Computed values

When Sr3Co2IrO9 in Cm is calculated with r²SCAN+U, the net magnetic moment μ is 0.0 Bohr magnetons per atom.